Simulation summary

Ga5InP4As2 (Cm) was studied in PBEsol, where its mean distance from the In site to its 4 nearest neighbours equals 2.540 Å. ordered InP0.5As0.5 (Cm) was studied in PBE, where its mean distance from the In site to its 4 nearest neighbours equals 2.630 Å. Ga2In2AsSb3 (Pm) was studied in r2SCAN, where its mean distance from the In site to its 4 nearest neighbours equals 2.751 Å. Within r2SCAN, ordered Ga0.875In0.125As (Pm) is found to have a mean distance from the In site to its 4 nearest neighbours of 2.609 Å. Within PBE, GaIn2BN4 (Cm) is found to have a mean distance from the In site to its 4 nearest neighbours of 2.131 Å. Within PBEsol, In5AlSb6 (Cm) is found to have a mean distance from the In site to its 4 nearest neighbours of 2.817 Å. Within PBEsol, In2B3N5 (C2) is found to have a mean distance from the In site to its 4 nearest neighbours of 2.219 Å. Within PBEsol, In5AlN6 (Cm) is found to have a mean distance from the In site to its 4 nearest neighbours of 2.151 Å. ScInO3 (C2/m) was studied in PBEsol, where its mean distance from the In site to its 4 nearest neighbours equals 2.111 Å. Sc2In3BN6 (Cm) was studied in PBE, where its mean distance from the In site to its 4 nearest neighbours equals 2.188 Å. Within r2SCAN, In3AlB2N6 (Cm) is found to have a mean distance from the In site to its 4 nearest neighbours of 2.137 Å.